Computed values

With HLE17, we obtain for zinc telluride (ZnTe) (P6422) (biaxial ε_∥ = -1.2%, (11-20) plane) a mean electron effective mass of 0.09 electron masses. In experiments on unstrained ZnTe (F-43m), the electron mass is 0.12 m_e (average weighted mass).
Calculations on RuO4 (C2/c) (+2% biaxial strain in the (001) plane, other dimensions held) with HSE06+D3 yield a calculated smallest direct gap of 3.965 eV, an energy relative to the unstrained cell of 0.101 meV/atom and a mean in-plane stress, positive in tension of 0.408 GPa.
Calculations on LaRe2B2 (lanthanum rhenium boride) (I4/mmm) with r2SCAN yield a volume of 17.2 Å³ per atom.
With r2SCAN, we obtain for AgCu5P (P4/mmm) a density of states within about 0.2 eV of the Fermi level of 0.315 states/eV per atom.
Calculations on intermetallic Sc4Pt3Zn (P4/mmm) (biaxial ε_∥ = -0.8%, (001) plane) with r2SCAN yield a density of states within about 0.2 eV of the Fermi level of 0.488 states/eV per atom and a mean in-plane stress, positive in tension of -1.810 GPa.
With r2SCAN, we obtain for intermetallic Ta2Pt3 (P3m1) (at 12 GPa) a calculated band gap of 0.00 eV.
With LDA, we obtain for intermetallic VCuIn2 (P4/mmm) a density of states within about 0.2 eV of the Fermi level of 0.612 states/eV per atom and a mean Fermi velocity of 2.780 10⁵ m/s.
Calculations on Ta6PdAu (P4/mmm) with EAM (force field) yield a bulk modulus of 181 GPa.